Q: What does DFT (PBEsol) give for Ni2CoFeMn2 [P3m1]?
A: The atomic volume is 11.3 A^3/atom.